First-principles data

Task: estimate the r2SCAN+rVV10 result for H-covered Ni(100) at a coverage of 4.2 H atoms/nm², starting from the clean surface (simulation cell with a 0.96 nm² cross-section parallel to the surface) (remark: a rebuilt layer, which a real surface needn't reach; from a provisional projection).
Answer: average H–Ni ICOHP of added H bonded to 3 Ni -1.52 eV and average H–Ni ICOBI of added H atoms coordinated to 3 Ni 0.21